Simulation summary

α-cristobalite SiO$_{2}$(101) surface with 4.9 single silanol groups per nm², band of the Ru-C stretch of CH bonded to two C and Ru (2 modes per cell) at the reacting site before the step O-Ru(EtCp)* + N2H4 → O-Ru(NHNH2)* + EtCpH (earlier: Ru(EtCp)(dmpd) binds at O-H and loses dmpd as Hdmpd; dmpd = 2,4-dimethylpentadienyl), computational cell 1.6 nm² in area by PBEsol (remark: not checked against measurements; another conformer than in r2SCAN+rVV10; less sure, as it couples to atoms that were held; rough, from few k-points) => infrared intensity (per cell, summed over both in-plane directions) 4.3 km/mol